| Compound | Symmetry | Theory | Remark | E_form [eV/atom] |
|---|---|---|---|---|
| hexagonal InGaBiI | P63mc | PBE | - | -0.12 |
| hexagonal Mg2Sc | P63/mmc | PBEsol | - | 0.03 |
| tetragonal PtHgSeTe | P4/mmm | r2SCAN | - | -0.04 |
| monoclinic Ta2Cl | C2/m | PBE | doubtful: it includes the strain energy of another functional's geometry | -0.04 |
| orthorhombic Hf2CAl | Imm2 | LAK | doubtful: it includes the strain energy of another functional's geometry | -0.25 |
| orthorhombic WMoRu5Ir | Amm2 | PBEsol | - | -0.15 |
| AlGaN2 | R-3m | PET-OMat-S (machine-learned potential) | - | -0.64 |
| monoclinic Hf6CN5 | C2/m | PET-OMAD-S (machine-learned potential) | - | -1.82 |
| tetragonal Pb2NbSnO6 | P4/mmm | MACE-MPA-0 (machine-learned potential) | - | -1.80 |
| rhombohedral TaMoCSi | R3m | LDA | doubtful: it includes the strain energy of another functional's geometry | -0.28 |
| cubic Mn8CN | Fm-3m | MACE-MPA-0 (machine-learned potential) | - | -0.14 |
| WHfS2Se2 | P3m1 | rev-vdW-DF2 | - | -0.98 |
| monoclinic YGa2AlN4 | Pm | revTPSS | doubtful: it includes the strain energy of another functional's geometry | -0.87 |
| rhombohedral perovskite BiAlO3 | - | LDA | doubtful: it includes the strain energy of another functional's geometry | -2.50 |
| monoclinic In5AlP4As2 | Cm | PBE | doubtful: it includes the strain energy of another functional's geometry | -0.29 |
| hexagonal YGaPb | P-62m | PET-OMAD-S (machine-learned potential) | - | -0.44 |
| orthorhombic Co3NiSn2 | Amm2 | PBEsol | - | 0.05 |
| cubic PtCu2Ti | F-43m | PBEsol | - | -0.37 |
| hexagonal AlB3As4 | P-6m2 | SevenNet-l3i5+D3(BJ) (machine-learned potential) | - | 0.63 |
| trigonal InGa2As2Bi | P3m1 | WC | - | -0.08 |
| rhombohedral Au4GaSb | R3 | PBEsol | - | 0.00 |
| tetragonal Fe5CoPtMn | P4/mmm | PBEsol | doubtful | -0.03 |
| trigonal ordered HgS0.25Se0.25Te0.5 | P3m1 | PET-OMAD-S (machine-learned potential) | - | -0.14 |
| orthorhombic AuCuZn2Si2 | F222 | AM05 | doubtful: it includes the strain energy of another functional's geometry | 0.07 |